HSE06 (partly with r2SCAN force constants) + T-matrix and Boltzmann transport gives a substitutional Au impurity at the C site in 4H-SiC (4H, hexagonal carbon site, +3 charge state, defect density 1e20 cm⁻³, electron-phonon scattering neglected, relaxation time approximation at 300 K) (remark: the same calculation in r2SCAN missed its lab check on dopants that give free carriers; the defect's scattering is probably a little low; from a small supercell, whose images affect the defect strongly) a 50% accumulation frequency of the lattice thermal conductivity of 5.4 THz and a Λph at 50% cumulative κph of 180 nm.

binary-encounter-Bethe (BEB) theory on Hartree-Fock orbitals with an ωB97M-V threshold gives gaseous TiCl4(NCMe) (name: (acetonitrile)tetrachlorotitanium) (remark: not checked against measurements; Hartree-Fock's electronic state may differ from DFT's) a total electron impact ionisation cross-section at 12 eV of 0.383 Å², a total electron impact ionisation cross-section at 15 eV of 2.49 Å², a total electron impact ionisation cross-section at 20 eV of 7.47 Å², a total electron impact ionisation cross-section at 30 eV of 14.3 Å², a total electron impact ionisation cross-section at 50 eV of 20.0 Å² and a total electron impact ionisation cross-section at 70 eV of 21.2 Å².

PBEsol on r2SCAN geometries gives the embedded four-layer slab with cubic stacking on (0001) in hexagonal Zn in P63/mmc, no. 194 (two-interface total) (remark: not checked against measurements) a planar fault energy of 246 mJ/m².

HSE06 gives wurtzite GaN with Li on 8.33% of the cation sites and Ta on 8.33% of the cation sites (stress-free, one quasi-random Ga40Li4Ta4N48 cell) (remark: not checked against measurements) a static dielectric constant in the c-plane, strain-clamped of 10.42 and a low-frequency dielectric constant for E ∥ c, clamped cell of 14.63.

ωB97M-V//ωB97X-D3(BJ) predicts that the gas-phase dissociative ionization e⁻ + BF3(NHMe2) → BF2(NHMe2)⁺ + F + 2 e⁻ (remark: not checked against measurements) has a 0 K thermochemical limit for the reaction of 12.26 eV.

RPBE//r2SCAN+rVV10 gives the reaction C2H2(g) → C2H2* (addition to dangling bonds; one C atom bonds to each site) at the two atoms of the upper terrace's last dimer (bare Si and bare Si) on otherwise hydrogen-covered silicon (001)-(2×1) surface with SB steps in the rebonded configuration (in-plane supercell area 4.73 nm²) (remark: not checked against measurements; one of the step's bonds has already formed) a precursor-state adsorption energy before reaction (negative = bound) of -0.30 eV.

r2SCAN + Boltzmann transport predicts that fcc Cu(111) dosed at random with H to 7.9 atoms/nm² and then annealed (averaged over 2 independent structures, in-plane cell area 89 Å²) (remark: this method missed its lab check) has a fraction of drift momentum lost in surface scattering, 1 - p (0 if specular) of 0.940 and an excess resistivity × film thickness per surface, thick-film limit of 10.96 μΩ cm nm.

PBEsol gives HfO2:Ca (Pca2₁, 3.12% cation-site substitution, 1.56% of O sites vacant for charge balance) ((111) layer biaxially strained by -2%, one Hf31CaO63 quasirandom cell, no configurational averaging) (remark: not checked against measurements) a tr(ε^S)/3 (static, relative) of 21.3, an ε⊥ (static, normal to the film plane, fixed strain) of 23.1, a mean electronic dielectric constant of 5.08, an εa at fixed strain (static, long axis) of 18.9, a κ along b (static, fixed strain) of 22.6 and an ε33^S (static, polar axis c) of 22.4.

DD-RSH-CAM gives Ge on Mo's site in 2H-MoSe2 in P63/mmc a maximum stable charge state of 0.00 e and a lower limit of the stable charge states of -2 e.

a collision-limit estimate on ωB97M-V//PBE0-D3(BJ) with Lindemann falloff predicts that the gas-phase reaction Al(EtCp)I2 → Al(EtCp)I + I (remark: not checked against measurements) has a log10 of the upper limit to the rate constant in s⁻¹ at 300 °C in 100 Pa of N2 of -11.1.

rev-vdW-DF2 gives c-[C(C(C)(CH3))CHCHC(CH2)CHCH] adsorbed on Ru(10-11) a sum of net atomic Bader charges over the adsorbate of -1.07 e, a change in work function due to adsorption of one adsorbate per 1.59 nm² of -0.72 eV and a highest harmonic wavenumber of the adsorbate of 3063 cm-1.

DD-PBE0 on HSE06 geometries predicts that a substitutional Mg impurity at the Sn site in tetragonal rutile SnO2 (charge 0, spin 1, about C2v symmetry, nucleus: Sn with 6 O at 2.03 to 2.08 Å, 3.58 Å from the atom with the most spin, mean of 4 alike) has a Voronoi atomic spin population ρ of 0.000 electrons.